Compound & System & Functional & Remark & ¹⁷O quadrupole coupling constant (C_Q) [MHz] & η (EFG) \\
\hline
a-InGaZnO$_4$ & O atom (bonded to 1 Ga and 2 Zn; 3.35 Å from the defect) at an O vacancy (charge 0; the missing O was bonded to 1 In, 1 Ga and 1 Zn; nearest metals Ga at 1.7 Å, Zn at 1.8 Å, In at 2.4 Å, Zn at 3.2 Å and In at 3.4 Å) & r²SCAN & such values missed their lab check; a learned potential made the glass & 5.93 & 0.66 \\